PBEsol run on RuCu2Al (F-43m) finished: resistivity ρ at 300 K = 8.6 μΩ-cm
revTPSS run on MgSnO2 (R3m), on the lattice of MgZnO2 finished: D(E) averaged from about 0.2 eV below to about 0.2 eV above EF = 0.174 states/eV per atom, avg. Fermi velocity vF = 4.701 10⁵ m/s
PET-OMAD-S (machine-learned potential) run on half-Heusler HfPdSn (F-43m) (remark: without LO-TO splitting) finished: highest Γ-point phonon frequency = 186 cm-1
PBEsol run on YGaN2 (P-4m2) finished: cell volume per atom = 14.5 Å3/atom